| Formula | Functional | Remark | Reaction energy with each species adsorbed separately [eV] |
|---|---|---|---|
| the reaction Pt(MeCp)(CH3)3* → Pt(CH3)3* + (MeCp)* on Si-terminated PtSi(011) (axes b < a < c) | rev-vdW-DF2 | this method puts whole depositions too far uphill | -1.91 |
| the reaction N2O* → N2* + O* on Ru(0001) | rev-vdW-DF2 | not checked against measurements | -2.83 |